First-principles data

BaMoF6 (01-1) (P-1), F-terminated, with F, F and BaMo beneath
functional: r2SCAN+U
calculated band gap at the surface: 1.83 eV